Computed values

InGa6Sb7 in P1, No. 1, Vac_Ga (q = 0) center (site 1 of 6), supercell of 28 atoms / DFT-r2SCAN / mean outward relaxation of the nearest neighbours around the defect: -0.271 Å / largest atomic shift in the host crystal: 0.310 Å
RuCu2O5 in C2/m, No. 12, Vac_O (q = 0) center (4-fold site), supercell of 32 atoms / DFT-r2SCAN / mean outward relaxation of the nearest neighbours around the defect: 0.121 Å / largest atomic shift in the host crystal: 0.555 Å
Ni9ZnSi2 in P4/mmm, No. 123, Vac_Zn (q = 0) center, supercell of 48 atoms / DFT-r2SCAN / mean outward relaxation of the nearest neighbours around the defect: -0.046 Å / largest atomic shift in the host crystal: 0.059 Å
Cu6TaVTe8 in P-4m2, No. 115, Te_Cu (q = 0) center (site 1 of 3), supercell of 32 atoms / DFT-PBEsol / mean outward relaxation of the nearest neighbours around the defect: 0.438 Å / largest atomic shift in the host crystal: 0.464 Å
Ti2VMo5N4 in Pmm2, No. 25, Ti_Mo (q = 0) center (site 1 of 5), supercell of 24 atoms / DFT-r2SCAN / mean outward relaxation of the nearest neighbours around the defect: -0.007 Å / largest atomic shift in the host crystal: 0.035 Å
NiAgIn4 in P4/mmm, No. 123, Vac_Ni (q = 0) center, supercell of 24 atoms / DFT-r2SCAN / mean outward relaxation of the nearest neighbours around the defect: 0.000 Å / largest atomic shift in the host crystal: 0.008 Å
Cd4HgS4Se in Cm, neutral S vacancy (site 2 of 4), 30-atom cell / DFT-HSE06 / mean outward relaxation of the nearest neighbours around the defect: -0.230 Å / largest atomic shift in the host crystal: 0.562 Å
CrAl in Pnma, No. 62, Vac_Cr (q = 0) center (next to 8 Al and 6 Cr), supercell of 32 atoms / DFT-PBEsol (remark: doubtful) / mean outward relaxation of the nearest neighbours around the defect: -0.096 Å / largest atomic shift in the host crystal: 1.849 Å
ReOCl4 in I4, No. 79, Vac_Cl (q = 0) center, supercell of 30 atoms / r2SCAN+rVV10 / mean outward relaxation of the nearest neighbours around the defect: 0.229 Å / largest atomic shift in the host crystal: 0.238 Å
TiAu2Zn2 in Cmcm, neutral Ti-on-Au antisite (next to 2 Au, 2 Ti and 8 Zn), 30-atom cell / DFT-r2SCAN / mean outward relaxation of the nearest neighbours around the defect: 0.005 Å / largest atomic shift in the host crystal: 0.278 Å
Ni7GaP2 in I4/mmm, No. 139, Vac_Ni (q = 0) center (12-fold site), supercell of 50 atoms / DFT-r2SCAN / mean outward relaxation of the nearest neighbours around the defect: -0.012 Å / largest atomic shift in the host crystal: 0.034 Å
actinium oxychloride in P4/nmm, No. 129, Vac_Ac (q = 0) center, supercell of 24 atoms / DFT-r2SCAN / mean outward relaxation of the nearest neighbours around the defect: 0.166 Å / largest atomic shift in the host crystal: 0.169 Å